Computed values

We ran Boltzmann equation in the hybrid HSE06 on ordered Sc1.5In0.5N (P6_3/mmc) (temperature: 900) (remark: without scattering by electrons; metallic, and in good metals electrons carry most of the heat; the lattice part leaves out scattering by electrons, so may be too high) and found that its mean phonon thermal conductivity at 900 K from Boltzmann transport with the HSE06 hybrid functional is 4.10 W/(m K), its lowest directional lattice thermal conductivity at 900 K from the Boltzmann transport equation with HSE06 is 2.31 W/(m K) and its max/min LTC anisotropy at 900 K (DFT-HSE06 + BTE) is 2.17.